First-principles data

formula, symmetry, method, difference between the lowest direct and fundamental band gaps (E_dir − E_g) in DD-r2SCANH [eV]
SbPO4 (antimony(III) phosphate), "P2_1/m, #11", DD-r2SCANH with spin-orbit coupling, 0.40